Relaxed structures from a DFT study of the gas-phase abstraction Pt(CH3)2(CO)2 + NH2 → Pt(CH2)(CH3)(CO)2 + NH3

They can include metastable forms and fragments. Learned potentials proposed many of the starting structures.

The reactants' complex (4 C, 8 H, 1 N, 2 O and 1 Pt atoms, doublet), relaxed in ωB97X-D3(BJ):
16
pbc="F F F"
Pt -1.218 0.467 -0.318
C 0.604 -0.169 0.472
H 0.505 -1.237 0.732
H 1.392 -0.08 -0.291
H 0.929 0.372 1.374
C -0.599 -0.575 -2.014
H 0.171 0.029 -2.524
H -0.136 -1.529 -1.72
H -1.394 -0.79 -2.744
C -2.854 0.916 -1.268
O -3.786 1.142 -1.873
C -1.563 1.381 1.368
O -1.709 1.893 2.368
N 3.259 -0.392 2.515
H 3.585 -0.126 1.577
H 2.813 -1.303 2.347
